crystal	space group	system	experiment	functional	result
SiTi	Cmmm, orthorhombic	+1.2% biaxial strain in the (100) plane	-	PET-OMAD-S (machine-learned potential)	lowest q = 0 optical phonon frequency ν_opt (minus sign if imaginary) 167.1 cm⁻¹
AlBi2O6Ru	R-3, rhombohedral	-	-	MACE-MPA-0 (machine-learned potential)	lowest q = 0 optical phonon frequency ν_opt (minus sign if imaginary) 87.40 cm⁻¹
La2S2Se	P-3m1	-	-	PBE+D3(BJ)	lowest q = 0 optical phonon frequency ν_opt (minus sign if imaginary) -41.68 cm⁻¹
ordered Sn0.25Si0.75C	P-43m, cubic	-3.6% uniaxial strain along [111], other dimensions held	-	r²SCAN	lowest q = 0 optical phonon frequency ν_opt (minus sign if imaginary) 229.1 cm⁻¹; mean clamped-ion dielectric constant 7.280; directionally averaged long-wavelength refractive index 2.698
MgO7Si2Sn	C2, monoclinic	-	-	GGA-PBE	lowest q = 0 optical phonon frequency ν_opt (minus sign if imaginary) 98.85 cm⁻¹
HgO	P3221, trigonal	+1.5% biaxial strain in the (0001) plane	-	LDA	lowest q = 0 optical phonon frequency ν_opt (minus sign if imaginary) 37.55 cm⁻¹
C5Ta3W2	R-3m, rhombohedral	-	-	GGA-PBEsol	lowest q = 0 optical phonon frequency ν_opt (minus sign if imaginary) 58.44 cm⁻¹
Hf2RuV	P4/mmm, tetragonal	-	-	MACE-MPA-0 (machine-learned potential)	lowest q = 0 optical phonon frequency ν_opt (minus sign if imaginary) 73.77 cm⁻¹
BiNa	P4/mmm, tetragonal	-	-	PBE+D3	lowest q = 0 optical phonon frequency ν_opt (minus sign if imaginary) 96.13 cm⁻¹
AlN	-	-4.5% uniaxial strain along [11-20], other dimensions held	unstrained AlN (P63mc): electronic permittivity = 4.6	GGA-PBE	lowest q = 0 optical phonon frequency ν_opt (minus sign if imaginary) 223.1 cm⁻¹; mean clamped-ion dielectric constant 4.481
ordered Ta0.5Nb0.5C	P-3m1, trigonal	-	-	SevenNet-0 (machine-learned potential)	lowest q = 0 optical phonon frequency ν_opt (minus sign if imaginary) 73.19 cm⁻¹
ordered Ba0.5Ca0.5CuSi	Pmm2, orthorhombic	-	-	PET-MAD-S 1.6 (machine-learned potential)	lowest q = 0 optical phonon frequency ν_opt (minus sign if imaginary) 91.82 cm⁻¹